Computed values

When the band of the Si-O stretch of O bonded to Hf and Si (mixed with the antisymmetric Hf-O stretch of O bonded to Hf and Si; the lower in wavenumber of 2 such; one mode per cell) at the reacting site after the step Hf-O-H* + SiMe3(NMe2) → Hf-O-SiMe3* + HNMe2 (earlier: HfCl4 binds at O-H and loses Cl as HCl, then H2O replaces the grafted group's Cl with OH, releasing HCl (three times)) on α-cristobalite SiO2(101) slab bearing 4.9 single silanols (≡Si-OH) per square nanometer of surface (computational cell 1.6 nm² in area) is calculated with PBEsol (remark: not checked against measurements; another conformer than in r2SCAN+rVV10; a dipole slope is far from the other methods'; the product may have lower forms; rough, from few k-points), the sum of the two in-plane components of the infrared intensity per cell is 280 km/mol.
We ran HSE06 on r²SCAN geometries on an O atom (neighbours Ga at 1.90 Å (which has 4 O), Ga at 1.95 Å (4 O), Ga at 2.16 Å (5 O), In at 2.29 Å (6 O); 2.85 Å from the defect) at an O vacancy holding one H (charge -1; as H on metal; the missing O was bonded to 1 In and 2 Ga; nearest metals Ga at 1.5 Å, In at 1.6 Å, Ga at 2.3 Å, Ga at 3.3 Å and In at 3.4 Å) in amorphous In-Ga oxide (In:Ga = 1:2) (remark: such values missed their lab check; a learned potential made the glass; metals trap two of the electrons, and in HSE06 such forms are almost never as stable as charge +1) and found that its ¹⁷O NMR quadrupolar coupling parameter C_Q is -2.99 MHz and its asymmetry η_Q of the quadrupole coupling tensor is 0.28.
We ran rev-vdW-DF2//r²SCAN+rVV10 on the reaction 1/2 Br2(g) → Br(surface) on Br-covered InP(110) at a coverage of 12.2 Br atoms/nm², starting from the clean surface (periodic surface cell, 1.47 nm² in area) (remark: r2SCAN+rVV10 missed its lab check on metals; a rebuilt layer, which a real surface needn't reach) and found that its mean reaction energy between zero coverage and this coverage is -1.28 eV and its incremental reaction energy, averaged from 10.9 per nm² up to this coverage is -1.14 eV.
When a surface O atom (bonded to Ge, and to Sn of the adsorbate; level with the adsorbate-free surface's top heavy atom) beside the adsorbed product of the step O-H* + Sn(NMe2)4 → O-Sn(NMe2)3* + HNMe2 on OH- and H-passivated Ge(100)-2×1 (one of each per dimer, OH lining one side of the row and H the other) (surface coverage 0.78 nm⁻²) is calculated with r²SCAN ΔSCF on r²SCAN+rVV10 geometries (remark: its lab check passed, but had no case like this; the product may have lower forms), the binding energy E_b of the oxygen 1s level with respect to the vacuum level of the surface without adsorbates (calibrated to one measured line) is 534.91 eV.
When an O atom (bonded to 1 Ga and 2 Zn; 3.20 Å from the defect) at interstitial H (charge +1; as a hydroxyl; nearest metals Ga at 2.6 Å, In at 2.7 Å, In at 2.8 Å, In at 2.9 Å and Zn at 3.3 Å) in In-Ga-Zn oxide (amorphous, 5:1:6 metal atomic ratio) is calculated with HSE06 on r²SCAN geometries (remark: such values missed their lab check; a learned potential made the glass), the ¹⁷O NMR quadrupolar coupling parameter C_Q is 5.26 MHz.
When nitrogen interstitial close to the SiO2/Si3N4 interface (defect bonded to 1 O and 1 Si at q = 0 and to 1 O and 2 Si at q = -1, located in amorphous SiO2 5.6 Å from interface 1) is calculated with HSE06 (remark: one site in one model; this method missed its lab check), the one third of the trace of the 14N hyperfine tensor A, atom with the most spin, charge state 0 is 29.2 MHz.
When the reaction PH2* → PH* + H* on Al/Cu-terminated θ-CuAl2(101) is calculated with rev-vdW-DF2 (remark: this method missed its lab check), the forward barrier E_a,fwd, referenced to the adsorbed reactant is 0.72 eV.
When single Sr atom on freestanding 1T-PtS2 monolayer with one S vacancy in the top S layer is calculated with HSE06+rVV10 on r²SCAN+rVV10 geometries (remark: the same calculation in r2SCAN+rVV10 missed its lab check), the −ΔE_ads at the most stable site, relative to the free atom is 4.53 eV, the saddle-point energy for passing through, measured from the free-atom limit is -1.61 eV, the ΔE at the most stable site, relative to an adatom on the defect-free sheet is -1.63 eV and the energy at the top of the pass-through path measured from the adatom state on the pristine monolayer is 1.29 eV.
We ran HSE06 on Cu on Ga's site in zinc-blende GaAs in F-43m (net spin 2 μB at charge 0 and 1 μB at charge -1) (remark: such energies were too low in their lab check) and found that its vertical emission energy for radiative capture of an electron by the defect in charge state 0 is 1.07 eV, its vertical defect-to-conduction-band transition energy, initial charge -1 is 1.22 eV, its vertical emission energy for radiative hole capture at charge state -1 is 0.13 eV and its vertical excitation energy from the VBM to the defect level, initial charge state 0 is 0.28 eV.
We ran r2SCAN on interstitial I in Ni3Al in Pm-3m (another low site, I takes a site of Al and pushes that atom out, I next to 11 Ni, one Al atom moved from its own site to a site of Ni, host Ni displaced off the lattice sites, 0.32 Å from the nearest ideal Al site) (remark: run without spin, though r2SCAN would give the crystal moments) and found that its q_Bader(I) is 0.07 e and its V_Bader(I) is 16.7 Å3.
We ran r2SCAN on titanium dioxide (TiO2) in P42/mnm (rutile-type, [010] shear of (001) planes, otherwise stress-free) (remark: past the first instability in r2SCAN) and found that its elastic strain energy per atom at a shear strain of 3.5% is 5.1 meV/atom, its elastic strain energy per atom at a shear strain of 7% is 20.4 meV/atom, its elastic strain energy per atom at a shear strain of 10.5% is 46.1 meV/atom, its elastic strain energy per atom at a shear strain of 14% is 82.1 meV/atom, its elastic strain energy per atom at a shear strain of 17.5% is 128.4 meV/atom and its elastic strain energy per atom at a shear strain of 21% is 184.7 meV/atom.
When an N atom (in a molecule with no bond to the surface; bonded to N and C) of intact adsorbed benzotriazole on β-Si3N4(0001) (6.0 NH2/nm², 6.0 NH/nm²) (surface coverage 0.67 nm⁻²) is calculated with r²SCAN ΔSCF on r²SCAN+rVV10 geometries (remark: not checked against measurements), the initial-state part of the N 1s shift (relative to N bonded to N and C in gaseous benzotriazole) is -0.71 eV.
When an O atom (bonded to N, and to 2 Hf of the surface) of intact adsorbed N2O on bare monoclinic-phase HfO2 (001) substrate (surface coverage 0.95 nm⁻²) is calculated with PBEsol ΔSCF on r²SCAN+rVV10 geometries (remark: its lab check passed, but had no case like this; the surface is metastable, as it has a lower form), the binding energy E_b of the oxygen 1s level with respect to the vacuum level of the surface without adsorbates (calibrated to one measured line) is 538.17 eV and the O 1s CLS relative to the substrate component is 1.98 eV.
We ran ωB97M-V with measured sublimation enthalpies and rev-vdW-DF2's formation energy of the solid on the reaction TiCpCl3(g) + 7/4 Si2H6(g) → TiSi2(s) + 3/2 SiCl2(g) + 5/2 C2H2(g) + 21/4 H2(g) (remark: this method missed its lab check) and found that its ΔH_rxn(298 K) is 6.16 eV.
We ran harmonic transition-state theory on r²SCAN+rVV10//rev-vdW-DF2 on the reaction Mo(CH2CHCH2)Cp(CO)2* → Mo(cyclo[CCHCHCHCH])(CH2CHCH2)(CO)2* + H* on Mo(110) precovered with 9.1 CO per nm² (slab area 1.75 × 10⁻¹⁴ cm² per cell) (remark: the same calculation in rev-vdW-DF2 missed its lab check on clean surfaces' barriers; the barrier may be far too high, as the path may not begin at the reactant's lowest pose; may be too fast, as any rise to the separated fragments isn't counted) and found that its log10(k_f/s⁻¹) at 200 °C is -9.2, its log10(k_f/s⁻¹) at 300 °C is -5.1 and its log10(k_f/s⁻¹) at 400 °C is -2.3.
When a nitrogen–titanium defect pair (N_O–Ti_Hf) in ordered Hf0.5Zr0.5O2 in Pc (ordered alloy, lowest-energy configuration for each charge state) is calculated with HSE06 (remark: its two charges lie on unlike sites or axes; not checked against measurements), the (1+/1-) transition level above the valence band is 2.14 eV, the linear pressure coefficient of ε(+1/-1) − E_VBM is -1 meV/GPa and the d[E_C − ε(+1/-1)]/dP is 11 meV/GPa.
We ran RPBE on rescaled r²SCAN geometries on an unsupported Ø 0.65 nm nanowire with [0001] axial orientation, made of rhenium (Re) in P63/mmc (10 atoms/cell, 300 K, I ∥ wire axis) (remark: not checked against measurements) and found that its ballistic conductance is 6.01 G₀, its ballistic conductance per unit cross-sectional area is 1.39 ×10¹⁵ S/m², its per-area ballistic conductance ratio (G/A)/(G/A)_bulk is 0.932 and its conductivity relative to bulk at the same constant relaxation time is 0.723.
We ran harmonic transition-state theory on RPBE//rev-vdW-DF2 on the reaction Ir(MeCp)(cod)* → Ir(cyclo[CH2CH2CHCHCH2CHCHCH])(MeCp)* + H* on Ir(100) (cod: 1,5-cyclooctadiene) (remark: an adsorbate's ring lies on the surface, and has nearly left its metal; close to its periodic image, so may depend on the cell's size) and found that its log10 of the backward rate constant in site⁻¹ s⁻¹ at 300 °C and unit coverages is -6.0.
We ran PBEsol on HSE06 geometries on F on O's site next to Hf on Y's site in cubic Y2O3 in Ia-3 (charge -1, spin 1/2, on the Y site with 6 O at a mean 2.28 Å, about C1 symmetry, nucleus: O with 4 Y at 2.22 to 2.30 Å, 4.07 Å from the atom with the most spin) and found that its ¹⁷O Fermi contact term is -14.4 MHz, its A_dip(¹⁷O) (A∥ = A_iso + 2A_dip) is -3.25 MHz, its e²qQ/h for ¹⁷O is 0.93 MHz and its spin density integrated over the atom's Voronoi cell is 0.064 electrons.
When an ordered monolayer of the amine C8H19N (R-NH2 → RNH2*, R = octyl) on pristine (111) facet of Rh (coverage 4.6 molecules nm⁻², 2 per surface cell) is calculated with optB88-vdW on rev-vdW-DF2 geometries (remark: not checked against measurements; noisy by about 0.05 eV), the surface work function prior to functionalisation is 5.46 eV.
We ran ωB97X-D3(BJ) on the transition state of the gas-phase reaction Ru(cyclo[CHCHCHCHN])(EtCp) + Si(CH3)(OSiH3)3 → Ru(cyclo[CHCHCHCHN])(CH3) + Si(OSiH3)3(cyclo[C(CH2CH3)CHCHCHCH]) (singlet path, step 2 of 2; second reactant: a molecular model of a methyl; surface modeled: a low-k organosilicate) and found that its length of the Ru–C bond that is cleaved in the reaction is 2.01 Å, its Mayer bond order (MBO) of the Ru–C bond cleaved during the reaction is 1.62, its length of the Si–C bond that is cleaved in the reaction is 3.37 Å, its Mayer bond order (MBO) of the Si–C bond cleaved during the reaction is 0.04, its Ru–C distance (bond formed in the reaction) is 2.09 Å and its ruthenium-carbon bond order from Mayer analysis for the bond that the reaction forms is 0.98.
We ran r²SCAN+rVV10 on the reaction BH3(g) → BH2* + H* (dissociative adsorption) at two neighbouring top atoms (bare C and bare C) on otherwise hydrogen-terminated diamond(111) (slab model with a 0.88 nm² lateral cell) and found that its bond distance of the new B-C bond in the product state is 1.58 Å and its bond distance of the new H-C bond in the product state is 1.11 Å.
When an O atom (bonded to 1 H at 1.00 Å and 3 Hf at 2.15 to 2.29 Å; bonded to the added H; 3.5 Å into the amorphous HfO2 from the interface) at an O vacancy with added H (charge +3; 2.7 Å into the amorphous HfO2 from the interface) in a stack of amorphous HfO2 on amorphous InGaZnO4 is calculated with PBEsol ΔSCF on HSE06 geometries (remark: atoms' shifts narrowly missed their lab check; one small model of the interface; includes a wider rearrangement of the stack; atoms move off their sites; the passivant doesn't stay bonded at the defect), the O 1s core-level shift with respect to the mean binding energy in the interior of a-HfO2 without the defect is 1.53 eV, the O 1s core-level shift in the initial-state approximation, relative to the average for atoms inside the amorphous HfO2 in the absence of the defect is 0.94 eV and the O 1s binding energy shift arising from final-state effects, relative to the average line inside the amorphous HfO2 in the absence of the defect is 0.59 eV.
We ran rev-vdW-DF2 with HSE06 band edges on aluminum-site calcium (Ca_Al) in ordered AlSb0.75As0.25 in P-43m (ordered alloy, elemental reference states for all atomic chemical potentials) (remark: not checked against measurements) and found that its energy of defect formation with the Fermi level at the gap centre is 0.21 eV and its preferred defect charge q with the electron chemical potential at mid-gap is -1 e.